Compound & Symmetry & Case & Functional & Remark & Result \\
\hline
Mg/Si co-substituted wurtzite AlN with cation-site fractions of 25% Mg and 25% Si & - & stress-free, Al24Mg12Si12N48 SQS supercell, one configuration, monodomain & r²SCAN & not checked against measurements & C11 357 GPa; C12 128 GPa; C13 103 GPa; C33 335 GPa; C44 111 GPa \\
clean GaN(10-10) & - & neutral Si atom on Ga's site, 1.32 nm² cell & r²SCAN+rVV10 & the reference has a trapped carrier, so it depends on that one's depth & Bader charge of the Si atom (in the top atomic layer) 2.33 e; Bader charge of the Si atom (in the second atomic layer) 3.16 e; Bader charge of the Si atom (in the third atomic layer) 3.14 e; Bader charge of the Si atom (in the fourth atomic layer) 3.14 e; Bader charge of the Si atom (in the sixth atomic layer) 3.14 e \\
CGe3Mo5 & P63/mcm, No. 193 & r2SCAN-relaxed structure & LAK + Boltzmann transport with a constant mean free path & the same calculation in r2SCAN missed its lab check; so anisotropic that a polycrystal's value can lie far from the mean & Hall carrier concentration nH at 295 K (from the magnitude of the mean RH) 3.45 ×10²² cm⁻³; Hall mobility per nm of mean free path at 295 K 1.14 cm²/Vs \\
the gas-phase dissociative ionization e⁻ + Mo(C6H6)(CO) → Mo(CO) + C6H6⁺ + 2 e⁻ & - & - & r²SCAN-D4//ωB97X-D3(BJ) & not checked against measurements; the double hybrid and the other functionals disagree & reaction threshold energy from thermochemistry at 0 K 11.49 eV \\
PTa & I41md, No. 109 & free-standing [110] nanowire (d = 1.24 nm), wire stoichiometry Ta18P18, 36 atoms in the 1D unit cell & r²SCAN & this method missed its lab check on elements' work functions; partly reconstructed from the ideal cut & work function Φ 4.45 eV \\
gas-phase dissociation SiH2(py)⁺ → SiH2 + pyridine⁺ & - & py: pyridine & ωB97M-V//ωB97X-D3(BJ) & not checked against measurements & energy of dissociation at 0 K 3.91 eV \\
BiNa & P4/mmm, No. 123 & r2SCAN-relaxed structure & PBEsol & without dispersion, so weakly bound layers or chains may lie too far apart; the lattice has imaginary phonons at 295 K in one or more functionals & ballistic-limit conductance per cross-sectional area, current crossing the (001) plane 0.255 ×10¹⁵ S/m²; ballistic-limit conductance per cross-sectional area, current crossing the (100) plane 0.649 ×10¹⁵ S/m²; ballistic-limit conductance per cross-sectional area, current crossing the (110) plane 0.734 ×10¹⁵ S/m²; ballistic-limit conductance per cross-sectional area, current crossing the (101) plane 0.557 ×10¹⁵ S/m²; ballistic-limit conductance per cross-sectional area, current crossing the (111) plane 0.686 ×10¹⁵ S/m² \\
m-HfO2 & - & Cu_Hf, charge +1, spin 1, about C1 symmetry, nucleus: Cu with 4 O at 1.80 to 1.84 Å, part of the defect, 1.84 Å from the atom with the most spin & r²SCAN on HSE06 geometries & not checked against measurements; a lower, rearranged state exists; the ground state is unsure & nuclear quadrupole coupling constant e²qQ/h of ⁶³Cu 77.9 MHz \\
amorphous Al2O3 with a surface fluorine density of 7.2 nm⁻² & - & C atom (bonded to 3 H and In, and to Al of the surface) of intact adsorbed InMe3, at a coverage of 0.90/nm² & r²SCAN ΔSCF on r²SCAN+rVV10 geometries & not checked against measurements; one small patch, and a learned potential made the glass; the surface is metastable, as it has a lower form; at best metastable, as a reacted form is lower; a bond of the surface opens & C 1s XPS chemical shift vs. gas-phase In(CH3)3 (C bonded to 3 H and In) 1.07 eV; initial-state part of the C 1s shift (relative to C bonded to 3 H and In in gaseous InMe3) 1.62 eV; final-state (screening) part of the C 1s shift (relative to C bonded to 3 H and In in gaseous InMe3) -0.55 eV \\
MoO(OH)Cl2* dissociation to MoO2Cl2* + H* at the (321) surface of molybdenum & - & - & r²SCAN+rVV10//rev-vdW-DF2 & the same calculation in rev-vdW-DF2 missed its lab check & barrier height from the adsorbed reactant to the transition state 0.84 eV \\
MgO & Fm-3m & S on O's site, charge 0 & r²SCAN & such values missed their lab check, which had only other elements; the frozen core may make Mg's shifts 10 to 20% too large & initial-state Mg 2p core-level binding-energy shift relative to the perfect crystal, averaged over 6 atoms 2.3 Å from the defect center 0.03 eV \\
the reaction Rh(C2H4)2(Cp)* → Rh(cyclo[CCHCHCHCH])(C2H4)2* + H* on Rh(111) precovered with 1.3 (Cp) per nm² & - & 1.57 nm² cell & harmonic transition-state theory on rev-vdW-DF2 & this method missed its lab check on clean surfaces' barriers; may be too fast, as any rise to the separated fragments isn't counted & base-10 logarithm of the forward reaction rate constant in s⁻¹ at 200 °C 8.8; base-10 logarithm of the forward reaction rate constant in s⁻¹ at 300 °C 9.5; base-10 logarithm of the forward reaction rate constant in s⁻¹ at 400 °C 10.1 \\
oxygen vacancy (V_O) in the vicinity of the Al2O3/Ge(001) interface & - & 1.4 Å into the amorphous Al2O3 film, measured from interface 1 (top (001) surface of Ge in contact with Al2O3), mixed-coordination site (1 Al, 1 Ge) & r²SCAN & one site in one model; one charge is only metastable; includes a wider rearrangement of the stack; the carrier is trapped on other atoms nearby; the same calculation in HSE06 missed its lab check & thermodynamic transition level ε(+1/0) relative to the Ge valence band maximum -0.50 eV \\
gas-phase dissociation BuPO3H2 → CH3CHCH2CH2P(O)(OH)2 + H & - & parent molecule: butylphosphonic acid & CCSD(T)//ωB97X-D3(BJ) & not checked against measurements & bond dissociation energy at 0 K 4.20 eV \\
rutile TiO2 with 0.9 substitutions per nm² (2 Br for one O) on its originally clean (110) facet & - & reaction O(surface) + 2 HBr(g) → 2 Br(surface) + H2O(g), surface unit cell of 1.15 nm² & HSE06//r²SCAN+rVV10 & not checked against measurements; a rebuilt layer, which a real surface needn't reach; sensitive to the slab's thickness & average ΔE of reaction over the coverage range from zero to the present coverage -0.98 eV \\
reaction Ni(iPr-amd)2(g) + 2 SiH3CH3(g) → NiSi2(s) + 2 CH3CH(CH3)NCCH2(g) + 2 CH3CN(g) + 2 C2H2(g) + 9 H2(g) & - & iPr-amd: N,N'-diisopropylacetamidinate & r²SCAN+rVV10//rev-vdW-DF2 & this method missed its lab check, putting depositions too far uphill & ΔE_elec of reaction 12.48 eV; thermodynamic driving force as ΔG of reaction at 200 °C, each gas at 1 bar 2.60 eV; thermodynamic driving force as ΔG of reaction at 300 °C, each gas at 1 bar 0.92 eV; thermodynamic driving force as ΔG of reaction at 400 °C, each gas at 1 bar -0.78 eV \\
stepped 4H-SiC(000-1) surface with bilayer steps, H-terminated except at the reaction site & - & reaction N2(g) → N2* (addition to dangling bonds; one N atom bonds to each site) at two neighbouring atoms of a step's edge (bare Si and bare Si), surface cell area 2.62 nm² & r²SCAN+rVV10 & not checked against measurements; a structure isn't fully relaxed; its electronic state is in doubt & adsorption energy before reaction, E(adsorbed) − E(separated) -0.12 eV; ΔE_rxn from the separated reactants to the product -0.50 eV \\
gaseous SiF3(SH) & - & name: trifluoro(sulfanyl)silane & ωB97M-V//ωB97X-D3(BJ) & - & contribution of sulfur 3p atomic orbitals to the molecular orbital that loses an electron on vertical ionization 92 %; r_rms of the orbital vacated on vertical ionisation 1.3 angstrom \\
the reaction CH2C* → CHC* + H* on Ni/Si-terminated NiSi(111) & - & - & RPBE//rev-vdW-DF2 & - & barrier height from the adsorbed reactant to the transition state 1.65 eV \\
clean (111) surface of iridium & - & Si atom (in SiH; bonded to H, and to 3 Ir of the surface) of reacted SiH3 (split into SiH (on Ir) and 2 × H (on Ir)), at a coverage of 0.98/nm² & PBEsol ΔSCF on r²SCAN+rVV10 geometries & its lab check passed, but had no case like this; other products may be lower & BE(Si 2p3/2) relative to the Fermi edge with single-line experimental calibration 99.87 eV \\
an adatom of Ti on free-standing monolayer 2H-MoTe2 & - & - & dielectric-dependent range-separated hybrid r²SCAN & the same atoms are lower as another defect; such values missed their lab check & (+/2+) defect level above the top of the valence band 0.22 eV; (+/2+) defect level below the bottom of the conduction band 1.68 eV; charge-state transition energy E(+2/+1) on the absolute vacuum scale -5.18 eV; (0/+) defect level above the top of the valence band 1.13 eV; (0/+) defect level below the bottom of the conduction band 0.77 eV; charge-state transition energy E(+1/0) on the absolute vacuum scale -4.27 eV \\
GaN:Ge (P6₃mc) with [Ge] = 9.2×10²⁰ cm⁻³ (2.08% of N sites) & - & periodic dopants in the neutral charge state, lattice vectors of the r2SCAN-relaxed undoped host, spin-orbit effects omitted & r²SCAN & not checked against measurements; the valence band edge is ill-defined & calculated mean energy of the minority-spin Ge p level in the gap (above the valence band edge) 0.97 eV; calculated bottom of the minority-spin Ge p level in the gap (above the valence band edge) 0.75 eV; calculated top of the minority-spin Ge p level in the gap (above the valence band edge) 1.13 eV; filling of the minority-spin Ge p level in the gap 67 %; share on Ge of the minority-spin Ge p level in the gap 29 % \\
H–Si(110) (every top-layer Si singly H-terminated) & - & reaction GeH4 → GeH3* + H* (opening one of the surface's Si-Si bonds), 1.25 nm² slab cell, gas phase at 10 Pa & transition-state theory on rev-vdW-DF2//r²SCAN+rVV10 & this method missed its lab check on sticking probabilities; the product can fall back, so it assumes a further step that takes 1 s; with estimated vibrations & log10 of net reaction events per site per second at 150 °C, disregarding competing reactions -24.8; log10 of net reaction events per site per second at 250 °C, disregarding competing reactions -19.8; log10 of net reaction events per site per second at 350 °C, disregarding competing reactions -18.1; log10 of net reaction events per site per second at 450 °C, disregarding competing reactions -17.3 \\
isolated AlN(10-10) slab of 6 cation planes built from the P6_3mc wurtzite phase & - & 3-by-2 cell, both faces clean & r²SCAN+rVV10 & not checked against measurements & surface energy per unit area (mean of both faces) 2.64 J m-2; ΔE vs. bulk WZ (P63mc) 423.8 meV per cation; unsigned vacuum potential jump ΔV_vac between opposite faces 0.00 eV \\